| Compound | System | Theory | Remark | Result |
|---|---|---|---|---|
| elementary step CH₂NH* + * → CH₂* + NH* on Ru(0001) | - | harmonic transition-state theory on RPBE//rev-vdW-DF2 | - | log10 k_fwd (s⁻¹) at 200 °C 1.9; log10 k_fwd (s⁻¹) at 300 °C 4.0; log10 k_fwd (s⁻¹) at 400 °C 5.4; log10 of the reverse rate coefficient in s⁻¹ per surface site at 300 °C, for unit coverages of the reacting species -3.7; log10 of the reaction probability per gas-surface collision at 300 °C -5.0 |
| SiHOC(CH₃)(CHC(CH₃)(O))* → acac* + SiH* on the Si-terminated CoSi₂(111) surface | acac: acetylacetonate | harmonic transition-state theory on rev-vdW-DF2 | this method missed its lab check on barriers; the barrier may be too low, as DFT didn't follow the whole path | log10 k_fwd (s⁻¹) at 200 °C 1.2; log10 k_fwd (s⁻¹) at 300 °C 3.3; log10 k_fwd (s⁻¹) at 400 °C 4.8; log10 of the reverse rate coefficient in s⁻¹ per surface site at 300 °C, for unit coverages of the reacting species 4.9 |
| reaction CHOH* → CH* + OH* on Ir(111) precovered with 7.8 CH per nm² | slab cell with a surface area of 1.03 nm² | harmonic transition-state theory on optB88-vdW//rev-vdW-DF2 | the same calculation in rev-vdW-DF2 missed its lab check on clean surfaces' barriers | log10 k_fwd (s⁻¹) at 200 °C 4.8; log10 k_fwd (s⁻¹) at 300 °C 6.1; log10 k_fwd (s⁻¹) at 400 °C 7.1; log10 of the reverse rate coefficient in s⁻¹ per surface site at 300 °C, for unit coverages of the reacting species 6.2 |
| the reaction CHCHC(O)CCHC* + O* → CCHC(O)CCHC* + OH* on Mo(110) | - | harmonic transition-state theory on optB88-vdW//rev-vdW-DF2 | the same calculation in rev-vdW-DF2 missed its lab check on barriers | log10(kf/s⁻¹) at 200 °C, per site at unit coverages -3.1; log10(kf/s⁻¹) at 300 °C, per site at unit coverages -0.2; log10(kf/s⁻¹) at 400 °C, per site at unit coverages 1.8; log10 of the reverse rate coefficient in s⁻¹ per surface site at 300 °C, for unit coverages of the reacting species 7.7 |